Computed values

Task: estimate the DFT-PBEsol result for CaAl$_4$ in #69.
Answer: atomic volume 20.7 A^3/atom

Task: estimate the DFT-r2SCAN result for a (0001) surface slab of CoPd (thickness ≈ 8 Å, indexed as {111} in the underlying cubic cell, Ru substituted for the outermost Pd).
Answer: magnetic moment 1.43 μ_B/atom

Q: What does EAM (force field) give for CoAgCu in #12?
A: The lowest optical phonon frequency at Γ (imaginary shown as negative) is 85.90 cm-1.

Q: What does DFT-r2SCAN give for MgSc$_3$Fe$_2$ in #123 (remark: doubtful: a missing or small moment may come from starting with too little spin, or none)?
A: The formation energy per atom is 0.05 eV atom⁻¹.

Q: What does DFT-r2SCAN give for TaSn$_2$(0001) in #181 (7.4 Å thick film)?
A: The surface energy is 1.35 J/m^2.

Q: What does HSE06+D3 give for a two-dimensional crystal of PH$_4$I in #129 (1L)?
A: The cleavage energy is 0.42 J/m^2.

Q: What does PET-OMat-S (machine-learned potential) give for a Hf$_\text{Nb}$ center (6-fold site) in Ba$_2$Nb$_2$O$_7$ in #36 (on 1 of 8 sublattice sites)?
A: The substitution energy is -0.92 eV.

Q: What does DFT-PBEsol give for Ta$_3$Nb$_2$Te$_4$ in #8?
A: The atomic volume is 21.1 A^3/atom.